face-centered cubic cobalt by PBE -> net magnetization 1.65 Bohr magnetons per atom; vs measured: saturation moment per atom = 1.75 μB (fcc)
cubic lanthanum orthoferrite, at 6 GPa by LAK (remark: doubtful) -> net magnetization 0.95 Bohr magnetons per atom; vs measured: LaFeO3 (orthorhombic perovskite, Pnma) at ambient pressure: saturation moment per atom = 0.0088 μB (single crystal, in a saturating field, weak ferromagnetic moment of canted antiferromagnet, bulk)
monoclinic MnNbO2S2 [No. 6], at 8 GPa by PBEsol -> net magnetization 0.47 Bohr magnetons per atom
orthorhombic K2CrF4 [No. 69] by PBEsol (remark: not the ground state) -> net magnetization 0.00 Bohr magnetons per atom